According to DFT-r2SCAN, an O atom (bonded to 2 In and 2 Zn; 2.74 Å from the defect) at an O vacancy holding two H (charge +2; as one H on metal and a hydroxyl; the missing O was bonded to 2 Ga and 1 Zn; nearest metals Ga at 1.8 Å, Zn at 1.9 Å, Ga at 2.4 Å, In at 2.8 Å and Zn at 3.6 Å) in a-InGaZnO4 model prepared by cooling at 270 K/ps (remark: not checked against measurements; a learned potential made the glass; includes a lasting rearrangement of the glass; without the cell's charged background, about 0.2 eV higher per unit of positive charge; with the core hole its sign may differ) has an initial-state O 1s core-level binding energy shift relative to the O average in the defect-free film of 0.25 eV and an O 1s binding energy shift in the initial-state approximation, relative to the same atom without the defect of 0.11 eV.